Computed values

rutile TiO2 supercell (8 formula units) with 1 P substituting for Ti and 1 N for O, lowest-energy configuration found, relaxed to zero stress, space group P1, ideal rutile axes with a ≤ b, single domain at 0 K and constant strain by PBEsol (remark: the same calculation in r2SCAN+rVV10 missed its lab check; the cell is polar, so this may be a frozen ferroelectric's response; undoped rutile TiO2 comes out much too soft) -> smallest principal component of the static permittivity tensor 55.4, intermediate principal static relative permittivity 72.0, max. principal static k-value 97.2
BaTiO3 (perovskite, 8 f.u. cell, 2 Zr in place of Ti), one quasi-random cell, stress-free, space group Cm, pseudocubic axes a ≤ b ≤ c, single domain at 0 K and fixed strain by r2SCAN+rVV10 with PBEsol's Born charges and ε∞ (remark: this method missed its lab check; the cell is polar, so this may be a frozen ferroelectric's response) -> smallest principal component of the static permittivity tensor 24.3, intermediate principal static relative permittivity 45.2, max. principal static k-value 49.7
rutile TiO2 with 2 Al for Ti and 1 O vacancy in 16 formula units, lowest arrangement found, (101) film strained 50% of the way to the lattice of RuO2, space group P1, the ideal rutile cell's axes, single domain at 0 K and fixed strain by PBEsol (remark: the same calculation in r2SCAN+rVV10 missed its lab check; the rutile cell can't hold a distortion that may lower it; for one orientation of the dopants; the cell is polar, so this may be a frozen ferroelectric's response; undoped rutile TiO2 comes out much too soft) -> smallest principal component of the static permittivity tensor 68.9, intermediate principal static relative permittivity 137, max. principal static k-value 480
rutile TiO2 with 1 Mg for Ti and 2 Sb for Ti in 8 formula units, lowest arrangement found, stress-free, space group Imm2, the ideal rutile cell's axes a ≤ b, single domain at 0 K and fixed strain by PBEsol (remark: the same calculation in r2SCAN+rVV10 missed its lab check; a very soft mode makes the permittivity uncertain along one axis; functionals disagree over twofold along one direction; the cell is polar, so this may be a frozen ferroelectric's response; its symmetry isn't settled; undoped rutile TiO2 comes out much too soft) -> smallest principal component of the static permittivity tensor 34.3, intermediate principal static relative permittivity 82.0, lower bound on the highest principal static permittivity 760